First-principles data

Fe₅Rh intermetallic, (100) film, t ≈ 13 Å, outermost Fe atoms replaced with Ni | r²SCAN | average DOS within approximately ±0.2 eV of the Fermi level 0.674 states/eV per atom | electron spin polarization in an energy window around E_F -63.67 % | largest local magnetic moment (spin contribution) 2.914 μ_B
orthorhombic La₄Au₃Pb intermetallic in Pmm2, No. 25 | HSE06 | theoretical band gap E_g 0.0 eV
orthorhombic Sr₂Cu₃ZnSn₄ intermetallic in C222, No. 21, tin-site bismuth (Bi(Sn)) (site 1 of 3), site fraction 1/12 | PET-MAD-S 1.6 (machine-learned potential) | energy of substitution 0.3 eV
6H-BaRuO3 in P63/mmc, Sn substituting for Ru (site 2 of 2), 1 in 6 | TM | average DOS within approximately ±0.4 eV of the Fermi level 0.638 states/eV per atom